First-principles data

Formula, Symmetry, Case, Functional, Remark, Result
tantalum monocarbide, "Fm-3m, No. 225", "vacancy-mediated Os diffusion, on Ta's site, paired with a vacancy of Ta, rich limits set by the pure elements or spontaneous vacancies, ignoring other compounds", optB86b-vdW on r²SCAN geometries, the same calculation in r2SCAN missed its lab check; diffusion in real samples may be far faster, activation energy for diffusion including vacancy formation in the tantalum-rich limit 7.57 eV; activation energy for diffusion including vacancy formation in the carbon-rich limit 6.98 eV
Ru(cyclo[CCHCHCHCHCH])(chd) adsorbed on Al/Ru-terminated RuAl(110), -, "chd: 1,3-cyclohexadiene", rev-vdW-DF2, "an adsorbate's ring lies on the surface, and has nearly left its metal", shortest adsorbate-surface Ru-Ru bond length 2.48 Å; nearest surface Al distance from adsorbate Ru 2.59 Å; nearest surface Al distance from adsorbate C 2.21 Å; nearest surface Ru distance from adsorbate C 2.17 Å; d_max(Ru-C) within the adsorbate 2.31 Å; longest C-C bond length in the adsorbate 1.54 Å
gaseous Nb(OH), -, name: hydroxoniobium, binary-encounter-Bethe (BEB) theory on G0W0 levels//ωB97X-D3(BJ), not checked against measurements, total cross section for ionization by electron impact at 50 eV 9.19 Å²; total cross section for ionization by electron impact at 70 eV 9.29 Å²; total cross section for ionization by electron impact at 100 eV 8.83 Å²; total cross section for ionization by electron impact at 200 eV 6.89 Å²; total cross section for ionization by electron impact at 500 eV 4.03 Å²; total cross section for ionization by electron impact at 1000 eV 2.44 Å²
a-In–Ga–Zn–O with cation ratio In:Ga:Zn = 2:1:3, -, "O atom (bonded to 2 In and 1 Ga; 3.04 Å from the defect) at an O vacancy (charge +2; the missing O was bonded to 3 In and 1 Ga; nearest metals In at 2.2 Å, In at 2.3 Å, In at 2.5 Å, Ga at 2.6 Å and Ga at 3.1 Å)", r²SCAN, "not checked against measurements; a learned potential made the glass; without the cell's charged background, about 0.2 eV higher per unit of positive charge; with the core hole its sign may differ", "initial-state O 1s core-level binding energy shift relative to the O average in the defect-free film -0.36 eV; O 1s binding energy shift without final-state effects, relative to the same atom in the absence of the defect 0.06 eV"
the gas-phase abstraction Rh(acac)(cod) + CH3 → Rh(cyclo[CH2CH2CHCHCH2CHCHCH])(acac) + CH4, -, "acac: acetylacetonate, cod: 1,5-cyclooctadiene", ωB97X-D3(BJ), -, entropy of reaction at 298 K and 1 bar 8.7 J/(mol K); ZPE correction to ΔH_rxn 2.9 kJ mol⁻¹
molybdenum, "Im-3m, No. 229", "ordered alloy with Pt substituting for 1 of 16 Mo atoms, neutral Mo15Pt cell of symmetry Pm-3m, in tension along [100], other stresses relaxed", r²SCAN, -, transverse strain along [010] at 12.5% tensile strain -3.9 %; transverse strain along [010] at 15% tensile strain -4.9 %
the reaction CH3CHCH2* → CH2CHCH2* + H* on N/Ti-terminated TiN(100), -, -, optB88-vdW//rev-vdW-DF2, not checked against measurements, ΔrE for separately adsorbed species 0.33 eV
clean GaN(10-10) surface, -, "ordered monolayer of the thiol C6HF5S (R-SH → RS* + H*, R = pentafluorophenyl, H* on a surface anion), 3.04 molecules per nm², 1 per cell", rev-vdW-DF2, this kind of calculation missed its lab check; such changes were mostly too negative, "vacuum level shift ΔE_vac on coating, excluding band bending 0.46 eV"
Ru substituting for Co at the coincidence interface between O-terminated α-quartz SiO2(0001) and B20 CoSi(001), -, "substituting for Co 1.0 Å from the interface plane, one solute atom per 1.54 nm², matched at 8:7 surface cells, rotated by 0°, SiO2 strained by 2.9% and 1.8%", r²SCAN, "not checked against measurements; an idealized interface, with no sites tried inside the SiO2; the partner has distorted; r2SCAN probably overstates its magnetism; the host has moments that may be an artifact; the interface was relaxed in a higher electronic state", segregation energy relative to a substitutional site in bulk CoSi (negative = favorable segregation) -0.64 eV
gas-phase dissociative ionization e⁻ + WCl5(NMe3) → WCl4(NMe3) + Cl⁺ + 2 e⁻, -, -, ωB97M-V//ωB97X-D3(BJ), not checked against measurements, thermodynamic energy threshold E_thr at 0 K 15.35 eV
a-In–Ga–Zn–O with cation ratio In:Ga:Zn = 1:4:1, -, "Ga atom (bonded to 4 O; 1.83 Å from the defect) at an O vacancy with one H 2.5 Å away (charge +1; as H on metal; the missing O was bonded to 3 Ga; the metals nearest to the vacant site are Ga at 1.8 Å, Ga at 2.2 Å, Ga at 2.3 Å, Zn at 2.8 Å and Ga at 3.1 Å)", HSE06 on r²SCAN geometries, such values missed their lab check; a learned potential made the glass, ⁷¹Ga C_Q 17.8 MHz
RuSi, Pm-3m, "under a constant hydrostatic tension of 2 GPa, in tension along [100], other stresses relaxed, stress and strain counted from the hydrostatic state", GGA-PBEsol, past the first instability in r2SCAN, true tensile stress σ at ε = 8.8% 27.0 GPa; true tensile stress σ at ε = 10% 27.1 GPa; true tensile stress σ at ε = 12.5% 26.4 GPa
iridium monosilicide, "Pnma, No. 62", Co atom occupying a Si lattice site, RPBE on r²SCAN geometries, not checked against measurements, "Co impurity formation energy, referenced to bulk Co and bulk Si 2.78 eV"
amorphous In2O3, -, "In atom (bonded to 5 O at 2.06 to 2.21 Å), defect-free, quenched sample 7", r²SCAN with semicore states, "such values missed their lab check, which had only other elements; a learned potential made the glass", ¹¹⁵In quadrupolar coupling constant C_Q -208 MHz
gas-phase dissociative ionization e⁻ + BMe3(SMe2) → BMe3 + Me2S⁺ + 2 e⁻, -, -, PBE0-D3(BJ)//ωB97X-D3(BJ), not checked against measurements, thermodynamic energy threshold E_thr at 0 K 8.81 eV
alpha-quartz germania, "P3121, No. 152", "interstitial H atom complexed with an interstitial H atom, charge 0, C2 symmetry, atom: the other of the defect's two H, with 1 H as neighbours", r²SCAN, -, "on-site IFC along the stiffest principal axis (rest of the lattice fixed) 37.2 eV/Å²; intermediate principal value of the onsite force-constant tensor Φii (all other atoms clamped) 2.00 eV/Å²; on-site IFC (softest axis, other atoms fixed) 1.03 eV/Å²; EZP(H) − EZP(D) in the harmonic approximation 66 meV"